DFT results

Compound	Space group	Case	Functional	Remark	Result
CdMgO3Zn	P3m1	-	LDA (VWN)	-	hole effective mass (harmonic mean over directions) 0.540 m_0
As2GaInO8	Immm	-	DFT-LDA	-	hole effective mass (harmonic mean over directions) 1.350 m_0; Voigt–Reuss–Hill shear modulus 94.85 GPa; modulus of elasticity (Hill average) 247.3 GPa; highest Gamma-point phonon wavenumber of the calculated cell 816.5 cm⁻¹; Hill-averaged Poisson ratio 0.304; polycrystalline longitudinal elastic wave velocity vl 7.314 km s⁻¹
Br2Cl4KNaTe	C2	-	r2SCAN+D3(BJ)-ATM	doubtful	hole effective mass (harmonic mean over directions) 2.501 m_0
MgCd2S3	P3m1	+3.6% biaxial strain in the (0001) plane	GLLB-SC	-	hole effective mass (harmonic mean over directions) 0.605 m_0
BaCl6LaNa	P3	-	GGA-PBEsol	doubtful	hole effective mass (harmonic mean over directions) 1.018 m_0
Ba2O6TaY	C2/m	-	GGA-PBEsol	doubtful	hole effective mass (harmonic mean over directions) 6.137 m_0
Al2N5Sc3	C2/m	-	GGA-PBEsol	-	hole effective mass (harmonic mean over directions) 0.425 m_0; Voigt–Reuss–Hill shear modulus 159.2 GPa; modulus of elasticity (Hill average) 386.0 GPa; Hill-averaged Poisson ratio 0.212; polycrystalline longitudinal elastic wave velocity vl 10.11 km s⁻¹
Cl4La4SSe3	Pm	-	r²SCAN	-	hole effective mass (harmonic mean over directions) 0.750 m_0; highest Gamma-point phonon wavenumber of the calculated cell 243.5 cm⁻¹; mixing energy relative to LaSeCl and LaSCl in the Pnma structure 3.328 meV atom⁻¹
F2SeTh	Pmmn	-	GGA-PBEsol	-	hole effective mass (harmonic mean over directions) 0.483 m_0; Voigt–Reuss–Hill shear modulus 43.87 GPa; modulus of elasticity (Hill average) 116.7 GPa; Hill-averaged Poisson ratio 0.330; polycrystalline longitudinal elastic wave velocity vl 4.490 km s⁻¹
Li3Lu2ScSe6	P-31m	-	r²SCAN	-	hole effective mass (harmonic mean over directions) 0.402 m_0
Br4Cs2I2MnSr	I4/mmm	-	GGA-PBEsol	-	hole effective mass (harmonic mean over directions) 0.913 m_0; highest Gamma-point phonon wavenumber of the calculated cell 166.1 cm⁻¹; largest atomic spin magnetic moment 4.438 Bohr magnetons
Br3ClKPdTl	Pm	-	GGA-PBEsol	doubtful	hole effective mass (harmonic mean over directions) 1.318 m_0
InN2Sc	I-42d	-	r²SCAN	-	hole effective mass (harmonic mean over directions) 1.691 m_0
Al7As2P5	R3m	-	GGA-PBEsol	-	hole effective mass (harmonic mean over directions) 0.394 m_0; Voigt–Reuss–Hill shear modulus 43.83 GPa; modulus of elasticity (Hill average) 111.7 GPa; single-crystal elastic constant C11 149.5 GPa; single-crystal elastic constant C12 53.53 GPa
SrSiF	R-3m	-	SOGGA11	doubtful: it relaxed to a cell whose proportions differ from the given one's by over 8%	hole effective mass (harmonic mean over directions) 1.930 m_0; Voigt–Reuss–Hill shear modulus 23.16 GPa; modulus of elasticity (Hill average) 55.43 GPa; Hill-averaged Poisson ratio 0.197; polycrystalline longitudinal elastic wave velocity vl 4.375 km s⁻¹
IrRbSe2	P-3m1	-	r²SCAN	-	hole effective mass (harmonic mean over directions) 0.924 m_0